Compound, Space group, Method, Remark, Result
Ir2Cu2Pt, C2/m, PBEsol, doubtful: it relaxed to a cell whose proportions differ from the given one's by over 8%, bulk modulus B0 269 GPa
Au3CuY2Mg2, "I4mm, no. 107", r2SCAN, -, formation energy from the elements -0.6 eV atom⁻¹
ZnLi2F4, "I4/mmm, no. 139", PBEsol, -, "min. optical phonon freq. at Γ (imag. as negative) -231.0 1/cm; relative permittivity εr (electronic contribution, averaged over directions) 2.149; static refractive index n(0) averaged over directions 1.466; refractive index difference ne − no -0.033"
WIr5Al4, P4/mmm, PET-OMAD-S (machine-learned potential), -, shear modulus (VRH average) 125.2 GPa; VRH-averaged elastic modulus E 321.2 GPa; elastic stiffness coefficient c11 455.2 GPa; elastic stiffness coefficient c12 129.1 GPa; elastic stiffness coefficient c13 196.3 GPa; elastic stiffness coefficient c33 292.1 GPa